rhombohedral TaRbO$_3$ (R3m)
functional: r²SCAN
formation energy per atom: -2.83 eV/atom

monoclinic K$_3$WO$_7$P (C2/m)
functional: r²SCAN
formation energy per atom: -2.44 eV/atom